HSE06 gives B on Hf's site in HfZrO4 [P-1] (an ordered alloy) (remark: a further charge may be stable; not checked against measurements) a maximum stable charge state of 3 e and a lowest stable charge state of -1 e.
PBEsol ΔSCF on r2SCAN+rVV10 geometries gives a C atom (bonded to 3 H and Al, and to Ti of the surface) of intact adsorbed AlMe2Cl on clean (100)-oriented TiN surface (areal coverage of 0.86 per square nanometer) (remark: not checked against measurements) a C 1s CLS (reference: C bonded to 3 H and Al in AlMe2Cl gas, WF of the adsorbate-free surface added) of -2.68 eV.
transition-state theory with Eckart tunneling on ωB97M-V//ωB97X-D3(BJ) gives the gas-phase ligand exchange Pt(MeCp)(CH3)3 + BH3 → PtH(MeCp)(CH3)2 + BH2CH3 (remark: not checked against measurements) a log10 rate constant (cm3 molecule-1 s-1, 100 °C, high-P limit) of -23.8, a log10 rate constant (cm3 molecule-1 s-1, 200 °C, high-P limit) of -21.7, a log10 rate constant (cm3 molecule-1 s-1, 300 °C, high-P limit) of -20.3 and a log10 rate constant (cm3 molecule-1 s-1, 400 °C, high-P limit) of -19.3.
LAK on r2SCAN geometries predicts that an In atom (neighbours O at 2.04, 2.16, 2.31 and 2.41 Å; nearest metal Zn at 3.22 Å; 1.83 Å from the defect) with the most spin in its sphere at an O vacancy (charge +1; the missing O was bonded to 1 In and 3 Zn; nearest metals In at 1.8 Å, Zn at 1.9 Å, Zn at 2.2 Å, Zn at 2.6 Å and Zn at 3.3 Å) in amorphous InZnO_x (In/Zn = 1/1) (remark: not checked against measurements; a learned potential made the glass; it may ionize in a larger cell; the isotropic part lacks core polarization; this form is never the stable one in HSE06) has an a_iso(¹¹⁵In) of 3704 MHz, a principal ¹¹⁵In hyperfine coupling constant of least magnitude of 3621 MHz, a second-strongest principal hyperfine coupling to the indium-115 nucleus of 3627 MHz and a largest-magnitude principal value of the ¹¹⁵In hyperfine tensor of 3864 MHz.
PBEsol predicts that Ti_5 on β-Mo2N-structured tetragonal W2N(001), bare surface (remark: the surface is metastable, as it has a lower form; the same calculation in r2SCAN+rVV10 missed its lab check; reactions weren't searched for, so a lower one may exist) has an energy of the surface-bond-breaking configuration relative to the lowest-energy intact configuration of -0.66 eV.
r2SCAN+rVV10 gives the etch step *AgF + *F → AgF2(g) (the Ag is an adatom, and takes F from the terrace) on Ag(111) with 3.5×10¹⁴ F/cm² on its terrace (surface area of 1.15 nm² per cell) a r(Ag-F) at the TS, bond formed of 2.45 Å, an Ag–F separation at the saddle point (shortest of 3 bonds broken in the reaction) of 2.37 Å, a length of the longest of 3 scissile Ag-F bonds in the transition-state geometry of 2.44 Å and a lower limit of the imaginary vibrational frequency at the transition state of 30 cm^-1.
r2SCAN+rVV10 predicts that a free-standing (001) slab of polar orthorhombic (Pca21) ZrO2 with 6 cation layers (polar axis c, 1×2 cell, with 2 × (OH⁻ added on the positive face and H⁺ added on the negative face), doped with 1 Si for Zr per 53 Å² cell, dopants in the middle layers) (remark: not checked against measurements; sensitive to the arrangement of H; its sign can depend on which middle layer the dopants took) has a change in E_vac(positive polar face) − E_vac(negative polar face) due to doping of 0.95 eV.
PBE0-D3(BJ)//ωB97X-D3(BJ) gives the gas-phase dissociative ionization e⁻ + CuCl(PMe3) → CuCl + PMe3⁺ + 2 e⁻ (remark: not checked against measurements) a thermochemical threshold at 0 K of 9.92 eV.
rev-vdW-DF2 gives an ordered monolayer of the carboxylic acid C9H18O2 (R-COOH → RCOO* + ½ H2, R = octyl) on clean tantalum (110) surface (molecules packed at 3.72 per nm², 2 to a cell) (remark: not checked against measurements; a carboxylate has bent over, and binds through its carbon too) an energy of reaction per attached molecule starting from the unfunctionalised substrate and the gas (negative if downhill) of -4.05 eV and a reaction energy per unit area relative to the uncoated surface and gas-phase molecules (negative = favorable) of -15.1 eV/nm².
PBE0-D3(BJ)//ωB97X-D3(BJ) predicts that the gas-phase ion-pair formation e⁻ + Hf(tBu)(OMe)3 → Hf(OMe)3⁺ + tBu⁻ + e⁻ (remark: not checked against measurements) has a thermochemical threshold at 0 K of 8.95 eV.
DD-r2SCAN gives Si_{i} in 4H-SiC [P6_3mc, #186] (μ_tot(q = +4) = 0 μB, μ_tot(q = +3) = 1 μB, q = +4 in a metastable atomic configuration) (remark: one charge is never the lowest (negative U); an unsure charge correction; such barriers missed their lab check, and real ones can be far lower) an Eb,p (classical, CC diagram, q = +3 before capture) of 0.05 eV and a Marcus barrier for hole capture in charge state +3 of 0.05 eV.
DD-RSH-CAM predicts that Hf_{Si} in diamond cubic Si (remark: a charge may not be stable) has a maximum stable charge state of 2 e.
ωB97X-D3(BJ) gives the transition state for the gas-phase ligand-exchange reaction CuCl + AlH(CH3)2 → CuH + Al(CH3)2Cl (S = 0 pathway, step 1 of 2) a r(Cu–Cl) of the scissile bond of 2.30 Å, a Mayer bond order for the copper–chlorine bond that undergoes cleavage in the reaction of 0.52, a r(Al–H) of the scissile bond of 1.63 Å, a Mayer bond order for the aluminum–hydrogen bond that undergoes cleavage in the reaction of 0.88, a separation of the copper and hydrogen atoms between which the reaction forms a bond of 2.40 Å and a Cu–H Mayer BO (bond made in the reaction) of 0.06.
LAK on r2SCAN geometries gives 3C-SiC (F-43m) at a substitutional P doping level of 4.5×10²⁰/cm³ (0.926% of C sites) (periodic neutral impurities, r2SCAN lattice of the undoped host, spin-orbit coupling neglected) (remark: not checked against measurements) a penetration of the Fermi level into the rigid conduction band of the undoped host filled with as many electrons of 0.295 eV and a Fermi-level DOS of the undoped crystal in the rigid-band approximation (RBA) at the same electron density n of 2.4e+21 per eV per cm³.
optB88-vdW//r2SCAN+rVV10 gives the reaction HfCp(OMe)3 → Hf(OMe)3* + C5H5* (HfCp(OMe)3 = (cyclopentadienyl)trimethoxohafnium) on pristine Cu(111) (A = 0.88 nm² per cell) (remark: not checked against measurements) a ΔE_rxn (separated reactants → adsorbed products) of -1.29 eV.
LAK on r2SCAN geometries gives an In atom (bonded to 6 O at 2.10 to 2.43 Å) (the higher in coupling of 2 such) in amorphous InGaO_x (In/Ga = 2/1) (pristine, quenched model 1) (remark: such values missed their lab check, which had only other elements; a learned potential made the glass) a ¹¹⁵In quadrupolar coupling constant C_Q of -168 MHz.
optB88-vdW//rev-vdW-DF2 predicts that orthorhombic Ni2Si(101) surface [Pnma, #62] (outer planes as cut: Ni/Ni/Ni/Si at depths of 0.0/0.1/0.4/0.7 Å, axes: 5.0 × 3.7 × 7.0 Å) (remark: not checked against measurements) has a vacuum work function of 4.74 eV. When Ni2Si (Pnma) is measured, the work function is 4.94 eV.
harmonic transition-state theory on r2SCAN+rVV10//rev-vdW-DF2 gives the reaction cyclo[CH(SiCl)CHCHCHCH]* → cyclo[CH(Si)CHCHCHCH]* + Cl* on Ni/Si-terminated NiSi(111) (remark: the same calculation in rev-vdW-DF2 missed its lab check on barriers) a log10 of the forward rate constant in s⁻¹ at 200 °C of 8.1, a log10 of the forward rate constant in s⁻¹ at 300 °C of 9.0, a log10 of the forward rate constant in s⁻¹ at 400 °C of 9.6 and a log10 of the backward rate constant in site⁻¹ s⁻¹ at 300 °C and unit coverages of 2.1.
B3LYP-D4/C-PCM predicts that the breaking of the germanium-germanium bond in Ge(GeH3)2F-GeH3 (a molecular model of germanium) by the HF2⁻ ion in water (3 additional explicit H₂O, etchant at 1 mol L⁻¹, associative reaction path) (remark: this method missed its lab check; ωB97M-V's barriers for Ge and SiGe are far above those from measured etch rates) has a ΔG(lower → upper point) at T = 25 °C using the barrier-determining pair from ωB97M-V of 145.2 kJ/mol.
rev-vdW-DF2 predicts that TaCl5 on Mo(110) precovered with 0.5 ML O in threefold hollow sites, (2×1) cell (adsorbed without dissociation, 0.89/nm²) (remark: at best metastable, as a reacted form is lower in r2SCAN+rVV10) has a shortest bond from adsorbate Ta to surface O of 1.98 Å.
r2SCAN+rVV10 gives the reaction WF6 → WF5* + F* at a full inhibitor layer of acetic acid (bound by AcOH + OH* → C2H3O2* + H2O; 3.4 per nm²) on amorphous SiO2 with 4.1 OH/nm² (A = 1.45 nm² per cell) (remark: one patch of a glass that a learned potential made; the slab has a lower form) a q_Bader of the reacting Si atom at the transition state of 3.37 e, a q_Bader of the reacting O atom at the transition state of -1.37 e, a q_Bader of the reacting W atom at the transition state of 3.45 e and a q_Bader of the reacting F atom at the transition state of -0.85 e.
r²SCAN predicts that interstitial H in a TaN(001)/m-HfO2(001)/TaN(001) stack (interface 1, 3.3 Å on the electrode side, density per area 7.5×10¹³ cm⁻²) (remark: one site in one model; includes a wider rearrangement of the stack; only its sign was checked against measurements) has a change in electron barrier height, ΔΦB,n (positive = higher EWF) of 0.00 eV.
PBE0-D3(BJ)//ωB97X-D3(BJ) predicts that the gas-phase ligand exchange WH2Cp2 + AlCl3 → WH2CpCl + AlCpCl2 (remark: not checked against measurements; DFT didn't confirm the whole path) has a TS enthalpy at 298 K relative to separated reactants (singlet pathway, step 1 of 2) of 35.0 kJ/mol.
r2SCAN+rVV10//rev-vdW-DF2 predicts that the reaction Ru(acac)* + H* → Ru* + Hacac* on Ru/Si-terminated CsCl-type RuSi(110) (Hacac: acetylacetone (enol), acac: acetylacetonate) (remark: this method puts whole depositions too far uphill) has a reaction energy at infinite separation of the adsorbed species of 0.83 eV.
DD-r2SCAN predicts that Ti_{i} in Ge-I (total spin moment of 2 μB in the +2 charge state and 3 μB in the +1 charge state) has a double donor level (2+/+) above Ev of 0.05 eV and a double donor level (2+/+) below Ec of 0.65 eV.
ωB97X-D3(BJ) predicts that the gas-phase ligand exchange MoOF4 + Al(CH3)2Cl → MoOClF3 + Al(CH3)2F has an entropy change of the reaction at 298 K and 1 bar of 13.8 J/(mol K) and a vibrational zero-point term in ΔrH of -0.5 kJ/mol.
HSE06 + Boltzmann transport with a constant mean free path predicts that orthorhombic Au2Lu5Te2 [Cmce, #64] (r²SCAN geometry, b < c < a setting) (remark: the same calculation in r2SCAN missed its lab check; without dispersion, so weakly bound layers or chains may lie too far apart; so anisotropic that a polycrystal's value can lie far from the mean) has an ordinary RH at 295 K (H ∥ a, low-field limit, negative if electron-like) of 5.99 ×10⁻¹⁰ m³/C, an ordinary RH at 295 K (H ∥ b, low-field limit, negative if electron-like) of -2.82 ×10⁻¹⁰ m³/C, an initial slope dρ_H/dB of the ordinary Hall resistivity at 295 K for B ∥ c (negative if electron-like) of 29.0 ×10⁻¹⁰ m³/C and a direction-averaged initial slope dρ_H/dB of the ordinary Hall resistivity at 295 K (negative if electron-like) of 10.7 ×10⁻¹⁰ m³/C.
r2SCAN+rVV10 gives the reaction In-O + H2O → In-OH + H-O of one molecule with one In-O bond in amorphous phase of InGaZnO4 (at one 2.27 Å bond picked as typical, with the attacked In bonded to 6 O, and the leaving O to 2 Ga, 1 Zn and 1 In at angles of 95°, 96° and 96° to the bond) (remark: a learned potential made the glass; other bonds change too) a zero-point contribution to the precursor-state energy (referenced to the gas-phase molecule and pristine glass) of 0.09 eV.
r2SCAN+rVV10 gives a neutral Al atom on Si's site in biaxially strained H-covered Si(001)-(2×1), ε = +3.0% (A = 2.51 nm² per surface cell) (remark: this method missed its lab check) a ΔE_seg (L9 → L6), <0 favourable of -0.01 eV and a segregation energy from the ninth atomic layer to the top atomic layer, with that site's H gone to the gas as ½ H2 (negative if favourable) of -0.15 eV.
r2SCAN-D4//ωB97X-D3(BJ) gives the CFClBr + Cl⁺ + 2e⁻ channel in the electron ionization of gas-phase CFCl2Br a thermochemical threshold at 0 K of 16.05 eV.
r²SCAN predicts that an O atom (bonded to 1 In and 2 Ga at 1.81 to 2.21 Å) in a-InGaZnO (In:Ga:Zn = 3:1:2) (pristine, quenched model 4) (remark: such values missed their lab check; a learned potential made the glass) has an oxygen-17 quadrupolar coupling C_Q of 5.04 MHz and a quadrupolar asymmetry parameter ηQ of 0.54.
ωB97X-D3(BJ) predicts that gaseous NbCl3⁺ (doublet, cation of: niobium trichloride) has an ω_1 (harmonic, 6 modes in ascending order) of 47 cm^-1, an ω_2 (harmonic, 6 modes in ascending order) of 111 cm^-1, an ω_3 (harmonic, 6 modes in ascending order) of 112 cm^-1, an ω_4 (harmonic, 6 modes in ascending order) of 456 cm^-1, an ω_5 (harmonic, 6 modes in ascending order) of 526 cm^-1 and an ω_6 (harmonic, 6 modes in ascending order) of 526 cm^-1.